First-principles data

Within GAM, a (110) slab of Nb8W intermetallic in I4/mmm, no. 139 (6.9 Å thick film) is found to have a calculated E_gap of 0.00 eV.

Sb on the Os site in osmium chloride OsCl4 in Cmmm, no. 65 (substitution level 1/6) was studied in HSE06+D3(BJ) (remark: doubtful: the moment doesn't fit the electron count, so bands are partly filled on this k-mesh), where its calculated maximum gap around the Fermi energy equals 0.812 eV, its calculated ε(lowest unoccupied) − ε(highest occupied) equals 0.000 eV, its net spin magnetic moment per cell equals 2 μB and its largest on-site spin moment equals 1.285 μB.

Within DFT (PBEsol), Ni2SeTe2 in P-1 is found to have a V/N of 19.6 Å3/atom.

Within r2SCAN meta-GGA, MgMn2Cl6 in C2/m (remark: not the ground state; doubtful) is found to have a hole effective mass (harmonic mean over directions) of 2.726 m0.

cubic perovskite SrTiO3 was studied in r2SCAN meta-GGA, where its unit-cell edge length a equals 3.913 Å. In the lab, it shows a = 3.905 Å.

Within DFT-LDA, Cl substituting for Te (site 3 of 4) in Cd5ZnTe6 in R3 (1 in 12) (remark: doubtful) is found to have a calculated maximum gap around the Fermi energy of 0.364 eV.

Within r2SCAN meta-GGA, Au on the Mg site in lithium magnesium bromide Li2MgBr4 in Cmmm, no. 65 (substitution level 1/8) is found to have a net spin magnetic moment per cell of 1 μB and a largest on-site spin moment of 0.400 μB.

Within DFT-LDA, Cd on the Pd site (next to 4 Hf and 8 Pd) in ScHfPd6 intermetallic in P4/mmm, no. 123 (substitution level 1/24) (remark: doubtful: the average over energy may be far from the value at the Fermi level itself, and can even change the other way) is found to have a density of states within about 0.4 eV of the Fermi energy of 0.164 states/eV per atom.

A two-dimensional structure of thallium gold oxide TlAu3O6 in C2/m, no. 12 (2L) was studied in DFT-LDA, where its ionization potential equals 6.77 eV.

Within DFT-LDA, a (111) slab of potassium iridium bromide K2IrBr6 in Fm-3m, no. 225 (11.7 Å thick film) is found to have a vacuum work function of 6.00 eV.

The (100) surface of Ag2HgGeSe4 in I-42m (14.7 Å film) was studied in optPBE-vdW, where its calculated lowest direct band-gap energy E_dir equals 0.548 eV.

A (100) slab of CaRuAsF in P4/nmm, no. 129 (4.0 Å thick film) was studied in vdW-DF (remark: doubtful: it includes the strain energy of another functional's geometry), where its surface formation energy equals 1.11 J/m^2.

Within rev-vdW-DF2, Ti5Ru8Al3 in P2/m is found to have a density of states within about 0.4 eV of the Fermi energy of 0.449 states/eV per atom.

Cu substituting for Ni (site 2 of 2) in Ni3V2O8 in Cmce (1 in 6) was studied in r²SCAN+rVV10, where its net spin magnetic moment per cell equals 11 μB and its largest on-site spin moment equals 1.639 μB.

Cd2Hg2ZnSe5 in I-4m2 was studied in SG4, where its ΔHf equals -0.40 eV per atom.

O on the F site in K3H2F in Immm, no. 71 (substitution level 1/5) was studied in DFT (PBEsol), where its net spin magnetic moment per cell equals 1 μB and its largest on-site spin moment equals 0.612 μB.

Within DFT-LDA, a (100) slab of rubidium potassium calcium hydride RbKCaH4 in I4mm, no. 107 (4.4 Å thick film) (remark: doubtful: it includes the strain energy of another functional's geometry) is found to have a surface formation energy of 0.36 J/m^2.

Within HSEsol, a neutral W-on-Mo antisite defect (site 2 of 5) in WMo11 intermetallic in Immm, no. 71 (periodic cell with 24 atoms) is found to have a density of states within about 0.4 eV of the Fermi energy of 0.441 states/eV per atom.

Cd on the Zn site in silver zinc tin telluride Ag2ZnSnTe4 in I-42m, no. 121 (substitution level 1/4) was studied in DFT-LDA (remark: doubtful: it includes the strain energy of another functional's geometry), where its substitution energy equals 0.05 eV.

A neutral Ge vacancy in ordered Si0.5Ge0.5 in P4122, no. 91 (Si-rich limit, 64-atom supercell) was studied in HSE06 hybrid DFT (remark: doubtful: it includes the strain energy of another functional's geometry), where its ΔEf equals 3.77 eV.

Within DFT-LDA, a two-dimensional structure of ordered GaSe0.5S0.5 in P2/m, no. 10 (2L) is found to have an energy of cleavage of 0.16 J/m^2.

Within DFT (PBEsol), Ga on the In site in MgAgCuIn intermetallic in F-43m, no. 216 (substitution level 1/8) (remark: doubtful) is found to have a substitution energy of -0.10 eV.

A (101) slab of FeZn intermetallic in P4/mmm, no. 123 (10.5 Å thick film) was studied in HISS (remark: doubtful: it includes the strain energy of another functional's geometry), where its surface formation energy equals 1.42 J/m^2.

The (10-10) surface of Zr3CoAl3Sn2 in P-62m (6.0 Å film) was studied in HSEsol (remark: doubtful), where its density of states within about 0.2 eV of the Fermi energy equals 0.251 states/eV per atom.